AlN, defect pair of an Al vacancy and an Y dopant on an Al site, charge 0, spin 3/2, about Cs symmetry, nucleus: N with 2 Al at 1.82 Å and 1 Y at 2.16 Å, 3.29 Å from the atom with the most spin by r²SCAN on HSE06 geometries (remark: in a test radical the isotropic part was over 25% off the all-electron value) → a_iso(¹⁴N) 14.7 MHz, axial part b of the ¹⁴N hyperfine interaction (A∥ = a_iso + 2b) 11.2 MHz
h-BN [P63/mmc], defect pair of a Be dopant on a B site and an Al dopant on a B site, at the measured lattice, charge 0, spin 1/2, about C1 symmetry, nucleus: N with 2 B at 1.42 Å and 1 Al at 1.77 Å, 2.7 Å from the atom with the most spin by DD-PBE0 on HSE06 geometries → a_iso(¹⁴N) 7.03 MHz, axial part b of the ¹⁴N hyperfine interaction (A∥ = a_iso + 2b) 3.10 MHz, e²Qq/h (¹⁴N) -1.65 MHz, net spin within the atom's Voronoi cell 0.051 electrons